Simulation summary

| compound | space group | measured | method | result |
|---|---|---|---|---|
| ScTiSO₆ | No. 149 | - | MACE-MPA-0 (machine-learned potential) | formation energy per atom -2.28 eV atom⁻¹ |
| TiO₂ | No. 180 | TiO2 (phase not stated): band gap 3.2 eV | GGA-PBE | calculated band-gap energy 3.35 eV |